Compound	Symmetry	System	Functional	Result	measured
Mo₂FeKO₈	P-3m1, trigonal	-	r²SCAN+U	lower of the donor d fraction at the top of the valence band and the acceptor d fraction at the bottom of the conduction band 4 %	-
RhSb	Pnma	no spin	r²SCAN	E_f -0.5 eV/atom	-
MgHAsO₄	Pm, monoclinic	-	r²SCAN	computed minimum direct band gap 2.93 eV	-
CoRbS₂	Cmcm, orthorhombic	-	r²SCAN	density 3.51 g/cc; E_compound − E_competing phases 64 meV atom⁻¹; cohesive energy (E_coh) 3.63 eV/atom	-
Co₅LuP₃	Pnma, orthorhombic	-	r²SCAN	E_f -0.8 eV/atom	-
SnZnBa	P4/nmm, tetragonal	-	r²SCAN	E_f -0.6 eV/atom	-
PbSeO₃	Pc, monoclinic	-	PBE	computed energy band gap 2.8 eV	PbSeO3 (P21/m): band gap 3.17 eV
Rh₄Y₄Eu₃Te₅	R-3m, rhombohedral	-	PBE	net spin moment 0.4 μB per atom	-
LiGdSi	P-62m	-	PBE	bulk modulus 58 GPa	-
Mn4Pt5Ga	Amm2	-	PBE	E_f -0.4 eV/atom	-
KLaSe2	R-3m	-	r²SCAN+rVV10	density 4.38 g/cc; E_compound − E_competing phases -104 meV atom⁻¹; cohesive energy (E_coh) 4.74 eV/atom	-
FeCl₃	Pnnm, orthorhombic	-	r²SCAN+rVV10	maximum local magnetic moment 3.88 Bohr magnetons; J_s 0.00 T; energy by which FM order is favored over the best competing order -123 meV per magnetic atom	FeCl3 (R-3): ordered moment 4.3 μB (for Fe, 4.2 K)